Computed values

When a neutral strontium-site vacancy (V_Sr) in SrMg2Sn4 in P-1 (28-atom supercell, elemental reference states) is calculated with BLYP (remark: doubtful: it includes the strain energy of another functional's geometry), the defect formation energy is 1.62 eV.
We ran PBEsol on a neutral H interstitial in Ca5Se4Te in I4/m (30-atom cell, from the pure elements) and found that its defect formation energy is 1.70 eV.
When a neutral Zr-on-Mo antisite in Zr3MoC2N2 in P1 (32-atom cell, from the pure elements) is calculated with PET-MAD-S 1.6 (machine-learned potential), the defect formation energy is -2.79 eV.
We ran HSE06 on a neutral Mo vacancy in ZrMoO4 in Cmmm (24-atom cell, from the pure elements) (remark: doubtful: it includes the strain energy of another functional's geometry) and found that its defect formation energy is 2.52 eV.